First-principles data

Formula	Case	Theory	Remark	Surface-normal component of the infrared intensity per cell [km/mol]
α-cristobalite SiO2(101) with 4.9 single silanols per nm²	band of the Si-O stretch of OH bonded to Si (mixed with the motion of the slab's own bonds; the higher in wavenumber of 2 such; 2 modes per cell) at the reacting site after the step Ru(chd)(CO)3 → Ru(chd)(CO)2* + CO (chd = 1,3-cyclohexadiene), 1.6 nm² cell	PBEsol	not checked against measurements; the product may have lower forms	78